Simulation summary

Within GGA-PBE, HfMo2N3 (C2/m, #12) ([010] axis strained uniaxially by +0.8%) is found to have a mean density of states in a window of roughly ±0.4 eV centred on EF of 0.369 states/eV per atom, a strain-induced change in total energy of 0.681 meV atom⁻¹ and a σ_uniaxial (tensile > 0) of 3.062 GPa.